Measurements on HfGeO4 (I41/a) find a bulk modulus of 242 GPa. Within PET-OMat-S (machine-learned potential), HfGeO4 in Pmmm is found to have a bulk modulus of 195 GPa.
hexagonal Ti4RuAlN2 in P-6m2, no. 187 was studied in DFT-PBEsol, where its bulk modulus equals 199 GPa.
monoclinic Ga4TeS3Se2 in Cm, no. 8 was studied in PET-OMat-S (machine-learned potential), where its bulk modulus equals 24 GPa.
B19 VPt in Pmma was studied in PET-OMAD-S (machine-learned potential), where its bulk modulus equals 248 GPa.
orthorhombic CuPSe in Pmn2_1, no. 31 was studied in DFT-PBEsol, where its bulk modulus equals 90 GPa.
Within DFT-HSE06, BaZn2GeAl in I4mm is found to have a bulk modulus of 53 GPa.
Within DFT-PBEsol, rhombohedral CaLa2Cu in R-3m, no. 166 is found to have a bulk modulus of 24 GPa.
Within rVV10, monoclinic AlGa5Te6 in Cm, no. 8 is found to have a bulk modulus of 26 GPa.
monoclinic Nb2VCN2 in Cm, no. 8 was studied in DFT-PBEsol, where its bulk modulus equals 320 GPa.
Within PET-OMat-S+D3(BJ) (machine-learned potential), rhombohedral AgLaTe2 in R-3m, no. 166 is found to have a bulk modulus of 48 GPa.
Within DFT-r2SCAN, Al2B4N5Sb in R3 is found to have a bulk modulus of 177 GPa.
Within DFT-PBEsol, BaY2O3 in C2/m is found to have a bulk modulus of 116 GPa.
tetragonal Zr5Zn in P4/mmm, no. 123 was studied in MACE-MPA-0 (machine-learned potential), where its bulk modulus equals 91 GPa.
Within DFT-PBEsol, YMnPb in P63/mmc is found to have a bulk modulus of 67 GPa.
Within DFT-PBEsol, hexagonal Ca3Mg3Ga2 in P-62m, no. 189 is found to have a bulk modulus of 35 GPa.
Within PET-OMat-S (machine-learned potential), TiSi2C3 in P3m1 is found to have a bulk modulus of 184 GPa.